First-principles data

crystal  case  theory  remark  result
the reaction Al(CH3)2ClI* → Al(CH3)2Cl* + I* on Al-terminated θ-CuAl2(001) precovered with 8.2 Cl per nm²  1.46 nm² cell  harmonic transition-state theory on RPBE//rev-vdW-DF2  the surface itself rearranges; the layer rearranges into a higher form than its reference, and a lower one may exist; only an estimate, as no saddle converged  log10 of the forward rate constant in s⁻¹ (200 °C) 13.0; log10 of the forward rate constant in s⁻¹ (300 °C) 13.1; log10 of the forward rate constant in s⁻¹ (400 °C) 13.1; log10 of the backward rate constant in s⁻¹ (300 °C, per site at unit coverages) 8.8
*CH3CH2CH2 → *CH3CHCH2 + *H over Mo(110)  -  harmonic transition-state theory on r2SCAN+rVV10//rev-vdW-DF2  the same calculation in rev-vdW-DF2 missed its lab check on barriers  log10 of the forward rate constant in s⁻¹ (200 °C) 11.2; log10 of the forward rate constant in s⁻¹ (300 °C) 11.5; log10 of the forward rate constant in s⁻¹ (400 °C) 11.8; log10 of the backward rate constant in s⁻¹ (300 °C, per site at unit coverages) 5.7
H atom transfer from adsorbed SiH3F to the Si-terminated CoSi2(111) surface, leaving SiH2F*  -  harmonic transition-state theory on rev-vdW-DF2  this method missed its lab check on barriers  log10 of the forward rate constant in s⁻¹ (200 °C) 7.2; log10 of the forward rate constant in s⁻¹ (300 °C) 8.0; log10 of the forward rate constant in s⁻¹ (400 °C) 8.5; log10 of the backward rate constant in s⁻¹ (300 °C, per site at unit coverages) 0.5; log10 of the reaction probability per collision from the gas (300 °C) -4.8
reaction Rh(acac)(cod)* → Rh(acac)* + cod* on Rh(211) precovered with 11.2 H per nm²  1.78 nm² cell, acac: acetylacetonate, cod: 1,5-cyclooctadiene  harmonic transition-state theory on r2SCAN+rVV10//rev-vdW-DF2  the same calculation in rev-vdW-DF2 missed its lab check on clean surfaces' barriers; a lower path may have been missed; only an estimate, as no saddle converged; the slab's lower magnetic state isn't used; may be too fast, as any rise to the separated fragments isn't counted  log10 of the forward rate constant in s⁻¹ (200 °C) 3.4; log10 of the forward rate constant in s⁻¹ (300 °C) 5.1; log10 of the forward rate constant in s⁻¹ (400 °C) 6.3; log10 of the reaction probability per collision from the gas (300 °C, if the layer doesn't block it) 0.0
the reaction RuO(acac)* → Ru(acac)* + O* on Ru(10-11)  acac: acetylacetonate  harmonic transition-state theory on optB88-vdW//rev-vdW-DF2  the same calculation in rev-vdW-DF2 missed its lab check on barriers  log10 of the forward rate constant in s⁻¹ (200 °C) 9.4; log10 of the forward rate constant in s⁻¹ (300 °C) 10.1; log10 of the forward rate constant in s⁻¹ (400 °C) 10.5
bond-breaking step that turns adsorbed AlH(CH3)F into adsorbed AlH(CH3) plus fluorine adatom on Al/Ir-terminated IrAl(110)  -  harmonic transition-state theory on rev-vdW-DF2  this method missed its lab check on barriers; a bond is so stretched that an adsorbate may be little more than its pieces; the saddle has no imaginary mode on a rigid slab  log10 of the forward rate constant in s⁻¹ (200 °C) 1.7; log10 of the forward rate constant in s⁻¹ (300 °C) 3.7; log10 of the forward rate constant in s⁻¹ (400 °C) 5.1; log10 of the backward rate constant in s⁻¹ (300 °C, per site at unit coverages) 11.0
reaction Ti(NH3)Cp2* → Ti(NH3)(Cp)* + (Cp)* on N/Ti-terminated TiN(100)  -  harmonic transition-state theory on RPBE//rev-vdW-DF2  DFT didn't follow the whole path  log10 of the forward rate constant in s⁻¹ (200 °C) 10.7; log10 of the forward rate constant in s⁻¹ (300 °C) 11.2; log10 of the forward rate constant in s⁻¹ (400 °C) 11.5; log10 of the backward rate constant in s⁻¹ (300 °C, per site at unit coverages) 8.7
reaction Al(iPr-amd)* → Al* + iPr-amd* on Cu(111)  iPr-amd: N,N'-diisopropylacetamidinate  harmonic transition-state theory on optB88-vdW//rev-vdW-DF2  the same calculation in rev-vdW-DF2 missed its lab check on barriers  log10 of the forward rate constant in s⁻¹ (200 °C) -9.1; log10 of the forward rate constant in s⁻¹ (300 °C) -5.6; log10 of the forward rate constant in s⁻¹ (400 °C) -3.2; log10 of the backward rate constant in s⁻¹ (300 °C, per site at unit coverages) 11.3
reaction AlH2(iPr-amd)* → AlH(iPr-amd)* + H* on Co(0001)  iPr-amd: N,N'-diisopropylacetamidinate  harmonic transition-state theory on r2SCAN+rVV10//rev-vdW-DF2  the same calculation in rev-vdW-DF2 missed its lab check on barriers; its magnetic state may differ from rev-vdW-DF2's  log10 of the forward rate constant in s⁻¹ (200 °C) 10.8; log10 of the forward rate constant in s⁻¹ (300 °C) 11.1; log10 of the forward rate constant in s⁻¹ (400 °C) 11.3; log10 of the reaction probability per collision from the gas (300 °C) 0.0
bond scission in SiBr3Cl* yielding SiBr2Cl* + Br* on Si-terminated TiSi(210) (axes chosen so that b < c < a)  -  harmonic transition-state theory on rev-vdW-DF2  this method missed its lab check on barriers; the saddle is mainly another motion than the bond's breaking  log10 of the forward rate constant in s⁻¹ (200 °C) 10.3; log10 of the forward rate constant in s⁻¹ (300 °C) 10.7; log10 of the forward rate constant in s⁻¹ (400 °C) 11.0; log10 of the backward rate constant in s⁻¹ (300 °C, per site at unit coverages) -7.2; log10 of the reaction probability per collision from the gas (300 °C) -0.3
reaction Ir(C2H4)(Cp)* → Ir(Cp)* + C2H4* on Ir(111)  -  harmonic transition-state theory on optB88-vdW//rev-vdW-DF2  the same calculation in rev-vdW-DF2 missed its lab check on barriers; the barrier may be far too high, as the path may not begin at the reactant's lowest pose  log10 of the forward rate constant in s⁻¹ (200 °C) 3.7; log10 of the forward rate constant in s⁻¹ (300 °C) 5.5; log10 of the forward rate constant in s⁻¹ (400 °C) 6.7; log10 of the backward rate constant in s⁻¹ (300 °C, per site at unit coverages) 1.0
fragmentation of adsorbed SiH2OH into SiH2 and OH adspecies on Si-terminated t-WSi2(112)  -  harmonic transition-state theory on r2SCAN+rVV10//rev-vdW-DF2  the same calculation in rev-vdW-DF2 missed its lab check on barriers  log10 of the forward rate constant in s⁻¹ (200 °C) 11.7; log10 of the forward rate constant in s⁻¹ (300 °C) 11.9; log10 of the forward rate constant in s⁻¹ (400 °C) 12.0; log10 of the backward rate constant in s⁻¹ (300 °C, per site at unit coverages) 7.6
reaction of adsorbed CoH with adsorbed H to give adsorbed Co and adsorbed H2 on the Co/Si-terminated (100) surface of CoSi  -  harmonic transition-state theory on r2SCAN+rVV10//rev-vdW-DF2  the same calculation in rev-vdW-DF2 missed its lab check on barriers; the energy of spin polarization is rev-vdW-DF2's; no saddle was found on the path; the slab's lower magnetic state isn't used  log10 of the forward rate constant in s⁻¹ (200 °C, per site at unit coverages) 9.1; log10 of the forward rate constant in s⁻¹ (300 °C, per site at unit coverages) 10.0; log10 of the forward rate constant in s⁻¹ (400 °C, per site at unit coverages) 10.7; log10 of the backward rate constant in s⁻¹ (300 °C, per site at unit coverages) 12.1
SiHBr2* → SiHBr* + Br* on the Si-terminated (10-11) surface of hexagonal MoSi2  -  harmonic transition-state theory on r2SCAN+rVV10//rev-vdW-DF2  the same calculation in rev-vdW-DF2 missed its lab check on barriers; the surface itself rearranges; an earlier saddle may be higher  log10 of the forward rate constant in s⁻¹ (200 °C) 12.0; log10 of the forward rate constant in s⁻¹ (300 °C) 12.1; log10 of the forward rate constant in s⁻¹ (400 °C) 12.2; log10 of the backward rate constant in s⁻¹ (300 °C, per site at unit coverages) 5.2
elementary step Mo(NH2)Cl3* → Mo(NH)Cl3* + H* on β-Mo2N(001) (Mo/N termination)  -  harmonic transition-state theory on optB88-vdW//rev-vdW-DF2  the same calculation in rev-vdW-DF2 missed its lab check on barriers  log10 of the forward rate constant in s⁻¹ (200 °C) 1.3; log10 of the forward rate constant in s⁻¹ (300 °C) 3.4; log10 of the forward rate constant in s⁻¹ (400 °C) 4.9
*Ta(CH3)3Cl2 + *Al(CH3)3 → *Al(CH3)3Cl + *Ta(CH3)3Cl on Al-terminated Al3Ta(110)  -  harmonic transition-state theory on optB88-vdW//rev-vdW-DF2  the same calculation in rev-vdW-DF2 missed its lab check on barriers; an adsorbed state has a lower form, perhaps behind a barrier; DFT didn't follow the whole path  log10 of the forward rate constant in s⁻¹ (200 °C, per site at unit coverages) 7.9; log10 of the forward rate constant in s⁻¹ (300 °C, per site at unit coverages) 8.5; log10 of the forward rate constant in s⁻¹ (400 °C, per site at unit coverages) 8.9